Q: What does r2SCAN meta-GGA give for Hg-site Al in HgKC2N2I (Cmcm, No. 63) (1 in 6)?
A: The unit-cell edge length a is 4.254 Å, the cell parameter along the b axis is 16.28 Å, the cell parameter along the c axis is 9.836 Å, the ⟨d⟩ from the doped site to its 2 NNs is 1.974 Å and the ΔV/V (per-atom volumes) is -2.495 %.

Q: What does r2SCAN meta-GGA give for In-site Ga (5-fold site) in In3Au4Ba2Sb (C222, No. 21) (1 in 9)?
A: The unit-cell edge length a is 6.945 Å, the cell parameter along the b axis is 6.953 Å, the cell parameter along the c axis is 10.88 Å, the ⟨d⟩ from the doped site to its 5 NNs is 2.584 Å and the ΔV/V (per-atom volumes) is -1.375 %.

Q: What does r2SCAN meta-GGA give for Al5Co2Ti4 (P2/m, No. 10)?
A: The unit-cell edge length a is 6.811 Å, the cell parameter along the b axis is 2.948 Å, the cell parameter along the c axis is 8.370 Å, the density is 4.402 g/cc, the mean nearest-neighbour (NN) spacing is 2.493 Å and the angle between the a and c axes of the conventional cell is 94.54 deg.

Q: What does DFT (PBEsol) give for CoMoSi (F-43m, No. 216)?
A: The unit-cell edge length a is 5.491 Å, the density is 7.342 g/cc, the mean nearest-neighbour (NN) spacing is 2.377 Å and the minimum interatomic distance is 2.377 Å.

Q: What does DFT (PBEsol) give for Cu-site Mn (site 1 of 4) in InCu8Mg3 (Cm, No. 8) (1 in 24)?
A: The unit-cell edge length a is 8.504 Å, the cell parameter along the b axis is 4.906 Å, the cell parameter along the c axis is 8.560 Å, the ⟨d⟩ from the doped site to its 6 NNs is 2.497 Å and the ΔV/V (per-atom volumes) is 0.580 %.

Task: estimate the r2SCAN meta-GGA result for Ni2WTi3 (P4/mmm, No. 123).
Answer: unit-cell edge length a 3.106 Å, cell parameter along the c axis 8.872 Å, density 8.629 g/cc, mean nearest-neighbour (NN) spacing 2.630 Å and minimum interatomic distance 2.582 Å

Q: What does r2SCAN meta-GGA give for Cs2NaMnH6 (P-3m1)?
A: The unit-cell edge length a is 6.274 Å and the cell parameter along the c axis is 5.558 Å.

Task: estimate the r2SCAN meta-GGA result for Na substituting for Zr in Zr2V3Cr (R-3m) (1 in 8).
Answer: unit-cell edge length a 5.303 Å, cell parameter along the c axis 12.08 Å, ⟨d⟩ from the doped site to its 16 NNs 3.167 Å and ΔV/V (per-atom volumes) 1.506 %

Task: estimate the HSE06 hybrid DFT result for Co substituting for Fe in Rb3FeO3 (C2/m) (1 in 6).
Answer: unit-cell edge length a 7.433 Å, cell parameter along the b axis 11.59 Å, cell parameter along the c axis 6.815 Å, ⟨d⟩ from the doped site to its 4 NNs 1.894 Å and ΔV/V (per-atom volumes) -0.196 %

Task: estimate the DFT (PBEsol) result for a thin (110)-oriented layer of LaSb (lanthanum antimonide) (about 15 Å thick).
Answer: unit-cell edge length a 3.393 Å, cell parameter along the b axis 5.842 Å, mean nearest-neighbour (NN) spacing 3.331 Å and thickness excluding van der Waals radii 11.88 Å

Q: What does r2SCAN meta-GGA give for Zn5Cd3S5Se3 (Cm, No. 8)?
A: The unit-cell edge length a is 27.17 Å, the cell parameter along the b axis is 3.976 Å and the cell parameter along the c axis is 6.969 Å.

Q: What does r2SCAN meta-GGA give for Sb-site Bi (4-fold site) in Cu4Ba2GeSb3 (C222, No. 21) (1 in 9)?
A: The unit-cell edge length a is 6.518 Å, the cell parameter along the b axis is 6.519 Å, the cell parameter along the c axis is 10.75 Å, the ⟨d⟩ from the doped site to its 4 NNs is 2.722 Å and the ΔV/V (per-atom volumes) is 0.725 %.

Q: What does r2SCAN meta-GGA give for Zr-site Hf in Pt5ZrSb (P4/mmm, No. 123) (1 in 4)?
A: The unit-cell edge length a is 4.019 Å, the cell parameter along the c axis is 7.667 Å, the ⟨d⟩ from the doped site to its 12 NNs is 2.830 Å and the ΔV/V (per-atom volumes) is -0.150 %.

Q: What does r2SCAN meta-GGA give for Ir substituting for Ta in α-Ta2C (P-3m1) (16.7% Ir)?
A: The unit-cell edge length a is 3.103 Å, the cell parameter along the c axis is 4.832 Å, the ⟨d⟩ from the doped site to its 3 NNs is 2.239 Å and the ΔV/V (per-atom volumes) is -2.672 %.

Task: estimate the r2SCAN meta-GGA result for Hg-site Ag in Zn2HgMg3Te6 (P3m1, No. 156) (1 in 4).
Answer: unit-cell edge length a 4.468 Å, cell parameter along the c axis 22.29 Å, ⟨d⟩ from the doped site to its 4 NNs 2.757 Å and ΔV/V (per-atom volumes) -0.634 %

Task: estimate the DFT (PBEsol) result for a thin (010)-oriented layer of Pd3MgP (about 8 Å thick (on the ordered crystal's own axes)).
Answer: unit-cell edge length a 5.809 Å, cell parameter along the b axis 6.876 Å, mean nearest-neighbour (NN) spacing 2.357 Å and thickness excluding van der Waals radii 6.040 Å

Task: estimate the HSE06 hybrid DFT result for CdZn4S4Se (I-4m2).
Answer: unit-cell edge length a 3.931 Å, cell parameter along the c axis 27.98 Å, density 4.464 g/cc, mean nearest-neighbour (NN) spacing 2.389 Å and minimum interatomic distance 2.362 Å

Q: What does DFT (PBEsol) give for Zr-site Gd in monoclinic zirconium dioxide (1 in 8)?
A: The unit-cell edge length a is 5.219 Å, the cell parameter along the b axis is 5.231 Å, the cell parameter along the c axis is 5.336 Å, the ⟨d⟩ from the doped site to its 7 NNs is 2.282 Å and the ΔV/V (per-atom volumes) is 2.852 %.

Q: What does r2SCAN meta-GGA give for Zr2Si (dizirconium silicide) (I4/mmm, No. 139)?
A: The unit-cell edge length a is 3.911 Å, the cell parameter along the c axis is 15.29 Å, the density is 5.978 g/cc, the mean nearest-neighbour (NN) spacing is 2.771 Å and the minimum interatomic distance is 2.766 Å.
Measurements on Zr2Si (C16, I4/mcm) find a density of 6 g/cm³.

Q: What does r2SCAN meta-GGA give for Sn-site Al (site 3 of 5) in Sn5Ge9 (Imm2, No. 44) (1 in 10)?
A: The unit-cell edge length a is 4.198 Å, the cell parameter along the b axis is 4.219 Å, the cell parameter along the c axis is 42.17 Å, the ⟨d⟩ from the doped site to its 4 NNs is 2.493 Å and the ΔV/V (per-atom volumes) is -1.548 %.

Task: estimate the r2SCAN meta-GGA result for Te-site Au in paratellurite (tellurium dioxide) (1 in 8).
Answer: unit-cell edge length a 4.841 Å, cell parameter along the c axis 7.590 Å, ⟨d⟩ from the doped site to its 4 NNs 2.015 Å and ΔV/V (per-atom volumes) -1.602 %

Q: What does HSE06 hybrid DFT give for O-site S (4-fold site) in KAgCO3 (potassium silver carbonate) (Ibca, No. 73) (1 in 12)?
A: The unit-cell edge length a is 5.932 Å, the cell parameter along the b axis is 6.375 Å, the cell parameter along the c axis is 20.69 Å, the mean nearest-neighbor distance dNN of the dopant site is 1.776 Å and the ΔV/V (per-atom volumes) is 7.277 %.

Q: What does r2SCAN meta-GGA give for Y5Pd4In (P4/mmm)?
A: The unit-cell edge length a is 3.521 Å and the cell parameter along the c axis is 18.12 Å.

Q: What does r2SCAN meta-GGA give for Ag-site Cu in Heusler InAg2Sc (1 in 16)?
A: The unit-cell edge length a is 6.719 Å, the ⟨d⟩ from the doped site to its 8 NNs is 2.839 Å and the ΔV/V (per-atom volumes) is -0.918 %.